TASK run on Ga_Hf defect near the interface between amorphous HfO2 and the amorphous In3GaZn2O8 beneath it, z = 1.9 Å into a-HfO2 (z = 0 at interface 1), bonding neighbors: 8 O (remark: one site in one model; includes a wider rearrangement of the stack; involves a charge at which the stack's own anions bond to each other; not converged with the cell's size; the same calculation in HSE06 missed its lab check) finished: effective correlation energy U (charge 0) = -0.56 eV
TASK run on interstitial O atom near the interface of a SiO2 layer on Si(110), on the a-SiO2 side, 4.8 Å from interface 1, bonds to Si: 2 at charge 0, 2 at charge -2 (remark: one site in one model; the defect moves or rebonds away from this site; not converged with the cell's size; its depth differs with its charge; the same calculation in HSE06 missed its lab check) finished: effective correlation energy U (charge -1) = -1.69 eV
HISS run on interstitial O near the interface of SiO2 on 4H-SiC(11-20), 7.4 Å into the 4H-SiC from interface 2, bonded to 1 C + 2 Si at charge +2, bonded to 4 Si at charge -2 (remark: one site in one model; its depth differs with its charge; the same calculation in HSE06 missed its lab check) finished: effective correlation energy U (charge -1) = -2.18 eV
HSE06 (relaxed in HSE06) run on oxygen interstitial (O_i) in a-In-Ga-Zn-O with In:Ga:Zn = 3:2:1, site where the defect resides as a peroxide in charge state 0, first O coordinated by In (2.11, 2.34, 2.56 Å), second O by In (2.17, 2.26, 2.31 Å) (remark: a learned potential made the glass; not checked against measurements, and a related check on crystals missed; one site in one model; a lower form exists; includes a lasting rearrangement of the glass) finished: effective correlation energy U = -0.47 eV
r2SCAN meta-GGA run on O interstitial near the amorphous Al2O3/amorphous InGaZnO4 interface, 0.9 Å from interface 2 in a-Al2O3, bonded to 2 O for q = +2 and to 3 Al for q = -2 (remark: one site in one model; not converged with the cell's size; its depth differs with its charge; the same calculation in HSE06 missed its lab check) finished: effective correlation energy U (charge 0) = 0.95 eV
HISS run on O vacancy near the interface of Hf0.5Zr0.5O2/SiO2 on Si(001), 0.1 Å into the amorphous SiO2 from interface 2, the first interface of SiO2 with Hf0.5Zr0.5O2, at a site bonded to 1 Hf + 1 Si + 1 Zr (remark: one site in one model; not converged with the cell's size; the same calculation in HSE06 missed its lab check) finished: effective correlation energy U (charge +1) = 0.25 eV
HISS run on interstitial O in the near-interface region of the Al2O3/Ga-terminated GaAs(001) system, 2.4 Å into the GaAs from interface 2, the lower cation-terminated (001) face of GaAs against Al2O3, bonded to 1 As + 1 Ga at charge 0, bonded to 4 Ga at charge -2 (remark: one site in one model; its depth differs with its charge; the same calculation in HSE06 missed its lab check) finished: effective correlation energy U (charge -1) = -3.06 eV
r2SCAN meta-GGA run on single arsenic vacancy near the interface of fully strained In0.5Al0.5As on (001)-oriented In0.5Ga0.5As, 8.1 Å from interface 2 on the In0.5Al0.5As side, at a site with 2 Al and 2 In nearest neighbours (remark: one site in one model; includes a wider rearrangement of the stack; the same calculation in HSE06 missed its lab check) finished: effective correlation energy U (charge -1) = 0.56 eV